First-principles data

[GGA-PBEsol] Al4NP2Bi (No. 25) (remark: without LO-TO splitting): highest optical phonon frequency at Γ = 520 cm^-1
[GGA-PBEsol] LaCa2O3 (No. 164): compression modulus = 120 GPa
[GGA-PBEsol] ordered Cs0.5K0.5CdAs (No. 164): E_form = -0.4 eV per atom
[GGA-PBEsol] PtCu6Zn (P4/mmm) (remark: without LO-TO splitting): highest optical phonon frequency at Γ = 242 cm^-1
[GGA-PBEsol] RbCsHOCl (No. 1): volume per atom = 26 Å3/atom
[HISS] Pt4RuIrSc6 (No. 12): volume per atom = 17 Å3/atom
[r2SCAN meta-GGA] HgBe3S3Se (No. 160): harmonic mean of the directional hole effective masses = 0.423 m_0
[PET-OMAD-S (machine-learned potential)] Al3GaN3As (No. 156), -1.6% biaxial strain in the (0001) plane: volume per atom = 13 Å3/atom
[HSE06 hybrid DFT] Al3Ti6CN2 (No. 8): calculated band gap = 0.0 eV
[SCAN+rVV10] Eu2O2Se (No. 164): magnetization M = 2.4 μB/atom
[r2SCAN meta-GGA] PdLa2Si3 (No. 25), +1% biaxial strain in the (001) plane: volume per atom = 22 Å3/atom
[BEEF-vdW] ZnCuNiY (No. 160): mean density of states in a window of roughly ±0.2 eV centred on E_F = 0.584 states/eV per atom, average v_F = 5.128 10⁵ m/s